Calculated properties

Cd$_{5}$ZnSSe$_{5}$ in Cm, no. 8, -1.2% axial strain in the [010] direction; Stillinger-Weber (force field); energy relative to the unstrained cell: 1.055 meV/atom; uniaxial stress, positive in tension: -1.075 GPa
rhombohedral CsGeBr$_{3}$, biaxial ε$_{∥}$ = -2%, (0001) plane; PET-OMAD-S (machine-learned potential); energy relative to the unstrained cell: 2.762 meV/atom; mean in-plane stress, positive in tension: -0.697 GPa
ordered AlAs$_{0.8}$Sb$_{0.2}$ in I$\bar{4}$m2, no. 119, biaxial ε$_{∥}$ = +1%, (001) plane; GFN1-xTB (tight binding); energy relative to the unstrained cell: 0.981 meV/atom; mean in-plane stress, positive in tension: 0.690 GPa
HfS$_{2}$, sheet, under an in-plane biaxial strain of +3%; PET-OMat-S (machine-learned potential); energy relative to the unstrained cell: 19.32 meV/atom; mean in-plane stress, positive in tension: 2.509 N/m